Calculated properties

CH2C(C)NCHC* dissociation to CHC(C)NCHC* + H* at the (111) surface of nickel by harmonic transition-state theory on r2SCAN+rVV10//rev-vdW-DF2 (remark: the same calculation in rev-vdW-DF2 missed its lab check on barriers) → log10 of the forward rate constant in s⁻¹ (200 °C) 6.7, log10 of the forward rate constant in s⁻¹ (300 °C) 7.9, log10 of the forward rate constant in s⁻¹ (400 °C) 8.7, log10 of the backward rate constant in s⁻¹ (300 °C, per site at unit coverages) 8.6
rutile GeO2 (P42/mnm), C migration by the interstitial mechanism, path: the lowest for long-range travel along one line, charge +4 by DFT (PBEsol) (remark: not checked against measurements) → lowest principal value of the saddle's elastic dipole less the ground state's orientation average (positive if it expands the crystal) -11.7 eV, middle principal value of the saddle's elastic dipole less the ground state's orientation average (positive if it expands the crystal) 7.0 eV, highest principal value of the saddle's elastic dipole less the ground state's orientation average (positive if it expands the crystal) 16.5 eV